DFT results

Task: estimate the r²SCAN result for Au2HgSiSSe3 (Cm) (remark: doubtful: it relaxed to a cell whose proportions differ from the given one's by over 8%).
Answer: average volume per atom 25.4 Å3/atom

Task: estimate the HSE result for MgCdZn4Se6 (Cm) (keeping the MgCdZn4S6 lattice).
Answer: computed band-gap energy 3.01 eV

Task: estimate the r2SCAN+SOC result for Sc2CoAl4Ge2 (I4/mmm) (-3.6% (100) biaxial strain).
Answer: mean density of states in a window of roughly ±0.2 eV centred on EF 0.250 states/eV per atom

Task: estimate the MACE-MPA-0+D3(BJ) (machine-learned potential) result for ScCuHfSe4 (Imma).
Answer: bulk modulus K 70 GPa

Q: What does r²SCAN give for TiCuB (P-3m1) (+3% (0001) biaxial strain)?
A: The strain energy is 19.28 meV per atom and the half-trace of the in-plane stress tensor (compression negative) is 8.620 GPa.

Task: estimate the r²SCAN result for LiSeAsS (Cm) (+1% (100) biaxial strain).
Answer: electron effective mass m* 0.12 m_0

Q: What does MACE-MPA-0 (machine-learned potential) give for CuPd2In2 (P-3m1)?
A: The modulus of rigidity (Hill average) is 21.09 GPa, the VRH Young's modulus is 58.43 GPa, the elastic tensor component C11 is 110.9 GPa, the elastic tensor component C12 is 78.13 GPa, the elastic tensor component C13 is 55.43 GPa and the elastic tensor component C33 is 170.8 GPa.

Q: What does SevenNet-l3i5 (machine-learned potential) give for TiCo5Al4 (P4/mmm) (+3% uniaxial strain along [110], other dimensions held)?
A: The strain energy is 8.899 meV per atom and the stress along the uniaxial loading direction (positive for tension) is 7.721 GPa.

Task: estimate the MACE-MPA-0 (machine-learned potential) result for WSnS4 (Cm) (remark: doubtful: it includes the strain energy of another functional's geometry).
Answer: E_f -0.32 eV atom⁻¹

Task: estimate the r²SCAN result for Nb4Ru5Al (P4/mmm) (on the lattice of Mo4Ru5Al).
Answer: mean density of states in a window of roughly ±0.2 eV centred on EF 1.023 states/eV per atom

Task: estimate the r2SCAN+D3(BJ) result for Ba6SbP5 (P31m) (remark: doubtful: it includes the strain energy of another functional's geometry).
Answer: E_f -1.19 eV atom⁻¹

Q: What does PET-MAD-S 1.6 (machine-learned potential) give for ordered Mg0.125Hg0.5Zn0.375S (P3m1)?
A: The average volume per atom is 23.1 Å3/atom.